Computed values

hexagonal Pt3BaSi2 (P6/mmm, hexagonal), lattice fixed to that of BaPt3Ge2 by PBEsol => orientationally averaged unscreened plasma frequency 5.419 eV, in-plane Drude plasma frequency 4.141 eV, ωp ∥ c 7.334 eV, orientationally averaged ρλ figure of merit 11.04 10⁻¹⁶ Ω m², (ρλ)_ab 14.39 10⁻¹⁶ Ω m², ρ0 × λ (∥ c) 7.539 10⁻¹⁶ Ω m²